Calculated properties

gaseous Hf(SiF3)F3 was studied in ωB97X-D3(BJ) (remark: a species has a lower isomer), where its dipole moment equals 2.47 D.

Within DD-PBE0, fluorine incorporated in place of oxygen in an amorphous oxide of In, Ga and Zn in the atomic ratio 10:1:1 (at an O site originally bonded to Ga at 1.87 Å, In at 2.19 Å, In at 2.31 Å) (remark: a learned potential made the glass; not checked against measurements; one site in one model) is found to have a Fermi level, counted upwards from the conduction band minimum, at which the ion takes two electrons and parts into a neutral O vacancy and a distant ion (charge +1) of 0.93 eV.

Within RPBE//r2SCAN+rVV10, the surface obtained from clean α-Al2O3(1-102) by exchanging 4.1 O/nm² for 2 F apiece (1.22 nm² cell) (remark: a rebuilt layer, which a real surface needn't reach) is found to have an E_vac(modified) − E_vac(unmodified), each relative to the potential deep in the slab of 1.54 eV.

Within HISS, Ir_Al in w-AlN (net spin 3 μB at charge -1 and 2 μB at charge -2) (remark: the carrier changes its orbital on the way; such barriers missed their lab check, and real ones can be far lower) is found to have an activation barrier for capture of an electron at charge -1, Marcus model of 0.13 eV.

An In atom (bonded to 5 O; 3.20 Å from the defect) at interstitial H (charge -1; as a hydroxyl; nearest metals Ga at 2.3 Å, Ga at 2.6 Å, Zn at 2.6 Å, Ga at 2.7 Å and In at 2.9 Å) in amorphous In-Ga-Zn-O (In:Ga:Zn = 3:2:1) was studied in LAK on r2SCAN geometries (remark: such values missed their lab check, which had only other elements; a learned potential made the glass; it may ionize in a larger cell; metals trap two of the electrons, and in HSE06 such forms are almost never as stable as charge +1), where its indium-115 quadrupolar coupling C_Q equals 129 MHz.

Within harmonic transition-state theory on r2SCAN+rVV10//rev-vdW-DF2, dissociation of adsorbed SiCl4 into SiCl3* and Cl* on Ni-terminated δ-Ni2Si(100) (lattice parameters b < a < c) bearing 7.6 O atoms per nm² (1.05 nm² cell) (remark: the same calculation in rev-vdW-DF2 missed its lab check on clean surfaces' barriers; the layer has a lower arrangement that the search missed; the surface itself rearranges; counts from the reactant's rearranged layer; may include a further rebuilding of the surface; any barrier to entering the layer is left out) is found to have a common logarithm of the reaction probability per surface collision from the gas phase at 300 °C, layer blocking not included of -2.7.

Within r2SCAN+rVV10//rev-vdW-DF2, CH3CH2OH(ads) → CH2CH2OH(ads) + H(ads) on Mo(110) at a PhEt precoverage of 1.7 nm⁻² (1.75 nm² cell, PhEt: ethylbenzene) (remark: the same calculation in rev-vdW-DF2 missed its lab check on clean surfaces' barriers; the search may have missed a lower arrangement of the layer) is found to have a forward activation barrier from the adsorbed reactant of 0.69 eV and an activation energy of the reverse reaction from the separately adsorbed products of 1.29 eV.

An O atom (bonded to 2 In and 1 Zn; 3.15 Å from the defect) at an O vacancy holding one H (charge -1; as H on metal; the missing O was bonded to 1 In, 1 Ga and 1 Zn; nearest metals Ga at 1.8 Å, Zn at 1.9 Å, Zn at 2.5 Å, In at 2.7 Å and Ga at 3.6 Å) in amorphous In-Ga-Zn-O (In:Ga:Zn = 2:1:2) was studied in DFT (r2SCAN) (remark: such values missed their lab check; a learned potential made the glass; it may ionize in a larger cell; metals trap two of the electrons, and in HSE06 such forms are almost never as stable as charge +1), where its ¹⁷O QCC (C_Q) equals 5.19 MHz and its asymmetry ηQ of the quadrupole coupling tensor equals 0.33.

an added K atom in a-Ta4N (relaxed from the largest voids, mean over sites) was studied in DFT (r2SCAN) (remark: a learned potential made the glass), where its q_Bader(K) at the lowest-barrier saddle point equals 0.46 e, its VB(K) at the TS of the lowest-Ea hop equals 14.1 Å³, its K magmom at the transition state of the easiest hop equals 0 μB and its shortest interatomic distance to K at the saddle point of the minimum-barrier jump equals 2.50 angstrom.

iPr-dad adsorbed on Ni/Si-terminated NiSi(010) (axes b < a < c) (iPr-dad: 1,4-diisopropyl-1,4-diazabutadiene) was studied in detailed balance with unit sticking on rev-vdW-DF2 (remark: this method missed its lab check on binding energies), where its log10(kd/s⁻¹) for desorption at 200 °C equals -14.2, its log10(kd/s⁻¹) for desorption at 300 °C equals -8.3 and its log10(kd/s⁻¹) for desorption at 400 °C equals -4.1.

Within HSE06 ΔSCF, a Zn atom (bonded to 3 O at 1.93 to 2.10 Å and 1 N at 2.04 Å; bonded to the added N; 5.4 Å into the amorphous InGaZn4O7 from the interface) at N on O's site with added H (charge 0; 6.8 Å into the amorphous InGaZn4O7 from the interface) in a stack of amorphous InGaZn4O7 with an amorphous Al2O3 overlayer (remark: atoms' shifts narrowly missed their lab check; one small model of the interface; includes a wider rearrangement of the stack) is found to have a Zn 2p binding energy shift relative to the average inside the defect-free amorphous InGaZn4O7 of 0.17 eV.

Within hybrid DFT (HSE06), Cl_i in a-In-Zn-O (In:Zn = 1:2) (mean over sites, Fermi level at the conduction band minimum, against ½Cl2) (remark: a learned potential made the glass; not checked against measurements) is found to have a ΔEf (charge -1) of -0.62 eV.

Within G0W0@ωB97X-D3(BJ)//ωB97X-D3(BJ), gaseous InCl2(OtBu) (name: (tert-butoxo)dichloroindium) (remark: not checked against measurements) is found to have a binding energy of occupied level 2, counted from the highest, with levels of like energy grouped of 11.7 eV, a binding energy of occupied level 3, counted from the highest, with levels of like energy grouped of 11.9 eV, a binding energy of occupied level 4, counted from the highest, with levels of like energy grouped of 12.2 eV, a binding energy of occupied level 5, counted from the highest, with levels of like energy grouped of 12.6 eV, a binding energy of occupied level 6, counted from the highest, with levels of like energy grouped of 12.8 eV and a binding energy of occupied level 7, counted from the highest, with levels of like energy grouped of 13.3 eV.

A Ta atom (bonded to 5 N, and to N of the surface) of intact adsorbed Ta(NMe2)5 on distorted form of the adsorbate-free c-TaN(100) surface (coverage 0.65 per nm²) was studied in RPBE ΔSCF on r2SCAN+rVV10 geometries (remark: not checked against measurements; the thin slab distorts; the surface is metastable, as it has a lower form; partly dissociated, with a bond stretched by over 18%; the slab is probably too thin, so it may be 0.4 eV off; less sure for a transition metal in a compound), where its core-level Ta 4f7/2 binding-energy shift (relative to Ta bonded to 5 N in gaseous Ta(NMe2)5, after adding the adsorbate-free surface's work function) equals -1.55 eV.

Within TASK, V_O near the a-HfO2/a-Al2O3 interface (4.1 Å into the amorphous HfO2 from interface 1, at a site bonded to 3 Hf) (remark: one site in one model; not converged with the cell's size; a lower structure may be missing; the same calculation in HSE06 missed its lab check) is found to have a (+2/+1) charge transition level above the VBM of amorphous HfO2 of 2.76 eV.

The reaction Al* + F* + HCOOH(g) → Al(HCOO)* + HF(g) at a top Al atom (originally bonded to 6 F) on 6-fold site of α-AlF3(01-12) (1.92 nm² cell) was studied in HSE06-D3(BJ)//r2SCAN+rVV10 (remark: not checked against measurements), where its reaction energy of ligand uptake equals -1.06 eV.